{"formula": "methylated amorphous SiO2 as a model for SiOCH, with 2.8 Si–CH3 nm⁻² and 1.4 OH nm⁻²", "case": "reaction O-[C3H9Si]* + Ta(NMe2)5 → O-Ta(NMe2)4* + [C3H9Si]NMe2 (Ta(NMe2)5 = pentakis(dimethylamido)tantalum) at a full inhibitor layer of (dimethylamino)trimethylsilane (bound by SiMe3(NMe2) + H* → SiC3H9* + C2H7N; 0.7 per nm²), 1.45 nm² cell", "xc": "r2SCAN+rVV10", "remark": "not checked against measurements; a higher saddle may lie on the way; from a constrained structure, not a true saddle; one patch of a glass that a learned potential made; the slab may have a lower form", "TS energy relative to separated reactants [eV]": 1.84, "activation energy from the adsorbed state [eV]": 2.64}
{"formula": "a-Al2O3 (7.2 OH/nm²)", "case": "reaction O-H* + MoO2Cl2 → O-MoO2Cl* + HCl at a full inhibitor layer of iodoethane (bound by EtI + H* → C2H5* + HI; 4.5 per nm²), 1.11 nm² cell", "xc": "optB88-vdW//r2SCAN+rVV10", "remark": "not checked against measurements; a higher saddle may lie on the way; an unconfirmed saddle; one patch of a glass that a learned potential made; the slab has a lower form", "TS energy relative to separated reactants [eV]": -0.54, "activation energy from the adsorbed state [eV]": 0.50}